Calculated properties

Formula & Space group & System & Functional & Remark & Result \\
\hline
BaLaSrTe$_{4}$Zn & P2/m & - & HISS & - & volume 35.3 Å³/atom \\
Ni$_{4}$PtRh$_{5}$ & P3m1 & -1.2% uniaxial strain along [0001] & HSE12 & doubtful: the cells may be in different spin or electronic states, so their differences needn't come from the stated change & density of states within about 0.2 eV of the Fermi level 0.294 states/eV per atom; spin polarisation near the Fermi level -7.62 %; largest spin moment on one atom 1.552 μB \\